According to r2SCAN, tetragonal Sr$_{2}$Mg$_{4}$InGa$_{3}$ in P$\bar{4}$m2 has an average DOS within approximately ±0.4 eV of the Fermi level of 0.496 states/eV per atom.
According to r2SCAN, a tetragonal SrSiAs$_{2}$(110) slab in I$\bar{4}$2d (10.1 Å thick film) has an electron affinity (EA) of 2.96 eV.
Measurements on Sn (I41/amd) find a bulk modulus of 52 GPa. At the PET-OMat-S (machine-learned potential) level, orthorhombic tin (Sn) in Cmcm shows a compression modulus of 31 GPa.
At the rev-vdW-DF2 level, W2ReS6 in Cm shows a volume of 17.7 Å3/atom.
At the mBEEF level, Zn substituting for Pt in WPt4 in C2/m (1 in 24) (remark: doubtful: it includes the strain energy of another functional's geometry) shows a ΔE$_{sub}$ of -0.61 eV.
According to r2SCAN, tetragonal Ba$_{3}$SiO in I4/mcm (remark: doubtful: the gap is so narrow that the bands may be inverted) has an average electron effective mass of 0.15 m0.
According to r²SCAN+SOC, Ta2PtPd4 in C2/m has a calculated VBM–CBM gap of 0.00 eV.
According to HSE06, Mg on the Ta site (MgTa) in monoclinic tantalum tetratelluride (TaTe$_{4}$) in C2/c (on 1 of 6 sublattice sites) has a calculated E$_{LUMO}$ − E$_{HOMO}$ of 0.000 eV.